| crystal | space group | case | functional | remark | conduction band minimum below the vacuum level [eV] |
|---|---|---|---|---|---|
| TeP2O6F2 | P-3 | sheet, 1 layer | r2SCAN+D3(BJ) | - | 3.12 |
| Sn2Pt2SSe7 | Cm | sheet, 1 layer | r2SCAN | doubtful | 4.76 |
| SrAg2SeTe(11-20) | P3m1 | 6.8 Å film | r2SCAN | - | 2.97 |
| Cs2MgBr4(100) | I4/mmm | 13.4 Å film | SCAN+rVV10 | - | 1.83 |
| AgZn2GaS4(100) | I-42m | 13.7 Å film | HISS | - | 4.40 |
| K2PtAs2 | Cmcm | (100) surface, 6.3 Å film | HISS | - | 1.09 |
| In2STe2(100) | Imm2 | 4.4 Å film | rev-vdW-DF2 | - | 3.96 |
| NaHgF3(11-20) | R3c | 11.7 Å film | LDA | - | 5.51 |